DFT results

With r²SCAN+rVV10, we obtain for a free-standing ZrO2 slab (parent phase: polar orthorhombic Pca21, orientation: (101), cation layers: 8) (c as the polar axis, biaxial strain of -3%, OH⁻/H⁺ adsorbed on the positive/negative polar surfaces, 1 each per 35 Å²) (remark: not checked against measurements; sensitive to the arrangement of H) a vacuum level step across the film (positive-polarization side minus negative-polarization side) of -0.07 eV. With r²SCAN+rVV10, we obtain for a free-standing Hf0.5Zr0.5O2 slab (parent phase: polar orthorhombic Pca21, orientation: (111), cation layers: 5) (polar axis along c, alternating Hf and Zr planes, 1 HF adsorbed per 45 Å² surface cell on each side) (remark: not checked against measurements; sensitive to the arrangement of H) a vacuum level step across the film (positive-polarization side minus negative-polarization side) of -1.50 eV and a change in ionization potential relative to the bare film (from the bulk VBM, averaged over both surfaces) of 0.57 eV.